Computed values

Task: estimate the r²SCAN+rVV10 result for tetragonal LiBe2GaSe4 (I-42m, tetragonal).
Answer: elastic shear modulus 34 GPa and elastic modulus (E) 87 GPa

Task: estimate the DFT (r2SCAN) result for orthorhombic HfTi2N3 (Immm, orthorhombic).
Answer: elastic shear modulus 180 GPa and elastic modulus (E) 444 GPa

Q: What does DFT (r2SCAN) give for hexagonal HfN (hafnium nitride) (P63/mmc, hexagonal)?
A: The elastic shear modulus is 190 GPa and the elastic modulus (E) is 464 GPa.
In experiments on HfN (Fm-3m), the Young's modulus is 420 GPa (ceramic, 298 K, stoichiometric, porosity unknown). In experiments on HfN (cubic, Fm-3m), the shear modulus is 202 GPa.

Q: What does DFT (r2SCAN) give for orthorhombic Dy4ZnS2 (Cmcm, orthorhombic)?
A: The elastic shear modulus is 37 GPa and the elastic modulus (E) is 95 GPa.

Task: estimate the DFT (r2SCAN) result for tetragonal MnCoGa (P4/mmm, tetragonal).
Answer: elastic shear modulus 73 GPa and elastic modulus (E) 182 GPa

Q: What does DFT (r2SCAN) give for hexagonal Pd2SbTe (P-6m2, hexagonal)?
A: The elastic shear modulus is 29 GPa and the elastic modulus (E) is 79 GPa.

Task: estimate the DFT (r2SCAN) result for tetragonal MgHgS2 (P-4m2, tetragonal).
Answer: elastic shear modulus 17 GPa and elastic modulus (E) 47 GPa

Task: estimate the DFT (r2SCAN) result for cubic Ti3WC4 (Pm-3m, cubic).
Answer: elastic shear modulus 225 GPa and elastic modulus (E) 541 GPa

Q: What does DFT (r2SCAN) give for AgZnGaTe3 (I-42d)?
A: The elastic shear modulus is 20 GPa and the elastic modulus (E) is 53 GPa.

Q: What does DFT (r2SCAN) give for cubic Mg3SbN (Pm-3m, cubic)?
A: The elastic shear modulus is 68 GPa and the elastic modulus (E) is 162 GPa.

Task: estimate the DFT (r2SCAN) result for pyrite-type magnesium ditelluride.
Answer: elastic shear modulus 25 GPa and elastic modulus (E) 63 GPa

Task: estimate the DFT (r2SCAN) result for Ti8C5 (R-3m).
Answer: elastic shear modulus 122 GPa and elastic modulus (E) 298 GPa